Calculated properties

- TiNb2TaCo4Si4 [Pmm2, No. 25]: HSE06 (remark: doubtful: the cell and its end members may not have kept one structure) energy of mixing from Ti3TaCo4Si4 and Nb3TaCo4Si4 in the Pmm2 structure 209.4 meV/atom
- Ti2NbTaCo4Si4 [Pmm2, No. 25]: r2SCAN (remark: doubtful: it includes the strain energy of another functional's geometry) energy of mixing from Ti3TaCo4Si4 and Nb3TaCo4Si4 in the Pmm2 structure -3.990 meV/atom